| Formula | Symmetry | System | Theory | Result |
|---|---|---|---|---|
| tetragonal SrNiGa3 | I4mm, no. 107 | Si(Ga) defect (6-fold site), x_Si = 6.67% | r2SCAN+rVV10 | density of states within about 0.4 eV of the Fermi energy 0.455 states/eV per atom |
| tetragonal TaNb4Cu4Si4 | I4/m, no. 87 | Ag(Cu) defect, site fraction 1/8 | HSE06 | substitution energy 1.03 eV |